First-principles data

MgGa3 in #221, (111) facet, d_slab = 7.2 Å; r2SCAN meta-GGA (remark: doubtful: the k-mesh, or the interpolation on it, may be too coarse); density of states within about 0.2 eV of the Fermi level: 0.475 states/eV per atom
V3B3C in Cmcm, (001) surface, 7.4 Å film; r2SCAN-L; density of states within about 0.2 eV of the Fermi level: 0.546 states/eV per atom
Zr2Sn in I4/mmm, (101) surface, 13.8 Å film; WC; density of states within about 0.2 eV of the Fermi level: 0.936 states/eV per atom
MgLa2P2 in #127; r2SCAN meta-GGA; density of states within about 0.2 eV of the Fermi level: 0.169 states/eV per atom
Ti2Ni2Zn3 in #166, (0001) facet, d_slab = 12.4 Å; HSE06 hybrid DFT; density of states within about 0.2 eV of the Fermi level: 0.555 states/eV per atom
Ru2BiO6 in P-31m, (11-20) surface, 10.4 Å film; DFT (PBEsol); density of states within about 0.2 eV of the Fermi level: 0.856 states/eV per atom
RhPd8 in #139, (110) facet, d_slab = 17.4 Å; r2SCAN meta-GGA; density of states within about 0.2 eV of the Fermi level: 2.064 states/eV per atom
BaPd8P2 in #12, (001) facet, d_slab = 22.5 Å; HSE06 hybrid DFT; density of states within about 0.2 eV of the Fermi level: 0.268 states/eV per atom